Simulation summary

rhombohedral Al4Hf2ZrC6 [R3m, rhombohedral], tin on the aluminum site (Sn_Al) (site 3 of 4), 1 in 16 / r2SCAN meta-GGA / substitutional energy: 2.09 eV
Cu3Au-type PdCu3, scandium on the palladium site (Sc_Pd), 1 in 8 / HSE06 hybrid DFT / substitutional energy: 0.27 eV
cubic Sr3MgO [Pm-3m, cubic], boron on the oxygen site (B_O), 1 in 8 / GGA-PBEsol / substitutional energy: 7.75 eV
PdCoO2 delafossite, yttrium on the palladium site (Y_Pd), 1 in 7 / GGA-PBEsol / substitutional energy: -3.69 eV
triclinic Ta4Pt5Ge5 [P1, triclinic], silicon on the germanium site (Si_Ge) (9-fold site), 1 in 10 / GGA-PBEsol (remark: doubtful: it relaxed to a cell whose proportions differ from the given one's by over 8%) / substitutional energy: -0.20 eV
Ru2Ge3 [P-4c2], Zn substituting for Ge (5-fold site), 1 in 24 / PET-OMat-S (machine-learned potential) / substitutional energy: 0.69 eV
Sn3Ge4S3Se4 [Cm], Li substituting for Ge (site 2 of 4), 1 in 12 / r2SCAN meta-GGA / substitutional energy: -2.04 eV
orthorhombic HfCoSi [Pnma, orthorhombic], niobium on the hafnium site (Nb_Hf), 1 in 8 / r2SCAN+SOC (remark: doubtful: it includes the strain energy of another functional's geometry) / substitutional energy: 0.33 eV
tetragonal silver indium telluride [I-42d, tetragonal], rhenium on the silver site (Re_Ag), 1 in 10 / GGA-PBEsol (remark: doubtful) / substitutional energy: 3.69 eV
cubic PdAgZn2 [Fm-3m, cubic], platinum on the palladium site (Pt_Pd), 1 in 8 / r2SCAN meta-GGA / substitutional energy: -0.16 eV
cubic IrCoCuSi [F-43m, cubic], gold on the copper site (Au_Cu), 1 in 8 / r2SCAN meta-GGA / substitutional energy: 2.12 eV
Cu2Sb-type manganese aluminum germanide, antimony on the aluminum site (Sb_Al), 1 in 8 / GGA-PBEsol / substitutional energy: 1.39 eV
rhombohedral Sc2MoAl3 [R-3m, rhombohedral], niobium on the scandium site (Nb_Sc), 1 in 16 / HSE06 hybrid DFT (remark: doubtful: it includes the strain energy of another functional's geometry) / substitutional energy: 0.67 eV
double perovskite barium indium tantalate, scandium on the barium site (Sc_Ba), 1 in 8 / GGA-PBEsol / substitutional energy: 2.51 eV
monoclinic silver carbonate, selenium on the carbon site (Se_C), 1 in 6 / GGA-PBEsol / substitutional energy: 2.06 eV
monoclinic SnGe2Si5 [Pm, monoclinic], gallium on the germanium site (Ga_Ge) (next to 3 Si and 1 Sn), 1 in 8 / PET-OMAD-S (machine-learned potential) / substitutional energy: 0.16 eV
stannite Ag2CdSnS4, phosphorus on the sulfur site (P_S), 1 in 16 / r2SCAN meta-GGA / substitutional energy: 1.61 eV
AgAl4 [I4/mmm], Pd substituting for Ag, 1 in 5 / WC (remark: doubtful: it includes the strain energy of another functional's geometry) / substitutional energy: -1.50 eV
HfZrBiSb [P-3m1], Sn substituting for Sb (next to 6 Zr), 1 in 8 / BEEF-vdW / substitutional energy: 0.52 eV
pyrite-type palladium diselenide, niobium on the palladium site (Nb_Pd), 1 in 8 / WC (remark: doubtful: it includes the strain energy of another functional's geometry) / substitutional energy: -0.71 eV
B11 TiAg, yttrium on the titanium site (Y_Ti), 1 in 16 / MS1 (remark: doubtful: it includes the strain energy of another functional's geometry) / substitutional energy: 0.97 eV
monoclinic IrAg2Zn5 [C2/m, monoclinic], platinum on the iridium site (Pt_Ir), 1 in 4 / r2SCAN+rVV10 (remark: doubtful: it includes the strain energy of another functional's geometry) / substitutional energy: -0.59 eV
Si8C7Ge [F-43m], N substituting for C (site 2 of 2), 1 in 28 / HSE06 hybrid DFT (remark: doubtful: it includes the strain energy of another functional's geometry) / substitutional energy: -0.45 eV
La2Pd3CuAl4 [P-4m2], Ni substituting for Pd (4-fold site), 1 in 12 / AM05 (remark: doubtful: it includes the strain energy of another functional's geometry) / substitutional energy: 0.83 eV
kusachiite (copper bismuth oxide), platinum on the bismuth site (Pt_Bi), 1 in 8 / GGA-PBEsol (remark: not the ground state) / substitutional energy: 3.50 eV
monoclinic gallium(III) sulfide, germanium on the gallium site (Ge_Ga) (site 2 of 2), 1 in 12 / PET-OMat-S+D3(BJ) (machine-learned potential) / substitutional energy: 1.48 eV
alpha-arsenic telluride [C2/m, monoclinic], lutetium on the tellurium site (Lu_Te) (site 3 of 3), 1 in 18 / PET-MAD-S 1.6+D3(BJ) (machine-learned potential) / substitutional energy: -2.03 eV
tetragonal Ti2CuSn [P4/mmm, tetragonal], platinum on the copper site (Pt_Cu), 1 in 8 / r2SCAN meta-GGA / substitutional energy: -1.54 eV
cubic InSnBi [F-43m, cubic], mercury on the indium site (Hg_In), 1 in 8 / PET-OMat-S (machine-learned potential) / substitutional energy: -0.03 eV
monoclinic ZrTi4Ir [C2/m, monoclinic], hafnium on the titanium site (Hf_Ti) (13-fold site), 1 in 24 / BEEF-vdW (remark: doubtful: it includes the strain energy of another functional's geometry) / substitutional energy: 0.33 eV
Hg5SeTe4 [Cm], Cd substituting for Hg (site 5 of 5), 1 in 15 / GGA-PBEsol / substitutional energy: -0.44 eV
monoclinic Ti2PdSi2 [C2/m, monoclinic], tin on the silicon site (Sn_Si) (next to 3 Pd, 1 Si and 5 Ti), 1 in 12 / WC (remark: doubtful: it includes the strain energy of another functional's geometry) / substitutional energy: 2.12 eV